- Cd5ZnO6 [C2/m], (010) surface, 4.9 Å film: r2SCAN surface energy 1.46 J/m²
- Sr2Cu [I4/mcm, tetragonal], (1 0 0) slab, 11.4 Å film: r2SCAN (remark: doubtful: the cells may differ in a second way, such as a distortion that only some of them made, so their differences needn't come from the stated change) surface energy 0.35 J/m²
- RhAuGa3 [C2/m], (110) surface, 4.4 Å film: PBEsol (remark: doubtful: the cells may differ in a second way, such as a distortion that only some of them made, so their differences needn't come from the stated change) surface energy 0.97 J/m²
- Ce4N2Se3 [C2/c, monoclinic], (0 1 0) slab, 9.9 Å film: PBEsol surface energy 0.85 J/m²
- Mg2ZnSSe2 [Cmc21, orthorhombic], (1 0 0) slab, 18.5 Å film: PET-OMat-S (machine-learned potential) surface energy 0.43 J/m²
- Y2GeAs [Cmcm], (010) surface, 11.1 Å film: r2SCAN surface energy 0.85 J/m²
- cuprite (Cu2O), (3 1 1) slab, 6.4 Å film: PBEsol surface energy 0.86 J/m²
- SrZn2AlSi [I4mm, tetragonal], (1 0 0) slab, 4.2 Å film: r2SCAN surface energy 0.96 J/m²
- Sc2Pt2Ga [Immm], (100) surface, 6.3 Å film: r2SCAN surface energy 1.62 J/m²
- Au2Cu [P-62m, hexagonal], (10-10) slab, 13.0 Å film: PBEsol surface energy 1.24 J/m²
- SrSn2Te3 [Immm, orthorhombic], (0 1 0) slab, 9.6 Å film: r2SCAN surface energy 0.28 J/m²
- Pt3SSe3Te2 [Cm, monoclinic], (0 1 0) slab, 7.8 Å film: PBEsol surface energy 0.97 J/m²
- CaZn2Bi2 [P-3m1, trigonal], (10-11) slab, 3.5 Å film: vdW-DF3-opt1 (remark: doubtful: it includes the strain energy of another functional's geometry) surface energy 0.47 J/m²
- HfB [Cmcm, orthorhombic], (0 0 1) slab, 9.6 Å film: MACE-MPA-0 (machine-learned potential) surface energy 2.52 J/m²
- YRh3P [I4mm], (100) surface, 5.9 Å film: r2SCAN surface energy 1.84 J/m²
- ScCuOS [R-3m], (11-20) surface, 5.4 Å film: r2SCAN+rVV10 surface energy 1.18 J/m²
- Sc2Hf2Co3 [R-3m], (10-11) surface, 11.2 Å film: OFR2 (remark: doubtful: it includes the strain energy of another functional's geometry) surface energy 1.85 J/m²
- ordered Cd0.4Zn0.6S0.4Se0.6 [Imm2, orthorhombic], (1 0 0) slab, 4.0 Å film: BEEF-vdW (remark: doubtful: it includes the strain energy of another functional's geometry) surface energy 0.30 J/m²
- Zr5RuCo4 [P4/mmm, tetragonal], (1 1 0) slab, 4.5 Å film: r2SCAN surface energy 1.91 J/m²
- CaLaRh4In2 [P-6m2, hexagonal], (11-20) slab, 11.3 Å film: r2SCAN surface energy 1.10 J/m²
- ThCr2Si2-type BaRu2As2, (1 0 1) slab, 7.8 Å film: MACE-MPA-0 (machine-learned potential) surface energy 1.10 J/m²
- Pr2CuO4 [I4/mmm, tetragonal], (1 0 0) slab, 3.9 Å film: PBEsol surface energy 1.04 J/m²
- Hf2PtAu [P21/m, monoclinic], (0 1 0) slab, 8.7 Å film: PBEsol surface energy 2.03 J/m²
- IrRh3 [I4/mmm, tetragonal], (1 0 0) slab, 7.6 Å film: PET-MAD-S 1.6 (machine-learned potential) surface energy 2.72 J/m²
- NiAgCu2Al6 [Cm], (010) surface, 8.2 Å film: optPBE-vdW (remark: doubtful: it includes the strain energy of another functional's geometry) surface energy 1.05 J/m²
- TaRuSi [P21/m], (010) surface, 5.6 Å film: r2SCAN+SOC (remark: doubtful: it includes the strain energy of another functional's geometry) surface energy 2.93 J/m²
- Ga2STe2 [Imm2, orthorhombic], (1 0 0) slab, 8.2 Å film: r2SCAN surface energy 0.34 J/m²
- Sc3Pd2Zn [P4/mmm, tetragonal], (1 1 0) slab, 7.0 Å film: LDA (remark: doubtful: it includes the strain energy of another functional's geometry) surface energy 1.64 J/m²
- Sc3Rh2Pt [P4/mmm, tetragonal], (1 1 0) slab, 9.1 Å film: r2SCAN surface energy 1.57 J/m²
- Sc2SbSe [Pmmn], (001) surface, 6.9 Å film: LDA (remark: doubtful: it includes the strain energy of another functional's geometry) surface energy 1.12 J/m²
- BaZnBiSb [I4/mmm], (100) surface, 11.3 Å film: HISS (remark: doubtful: it includes the strain energy of another functional's geometry) surface energy 0.58 J/m²
- Ni5Si [Cmmm, orthorhombic], (0 1 0) slab, 15.3 Å film: r2SCAN (remark: doubtful) surface energy 2.56 J/m²